Simulation summary

When orthorhombic Hg3CdS2Se2 (#35) is calculated with Stillinger-Weber (force field), the B0 is 59 GPa.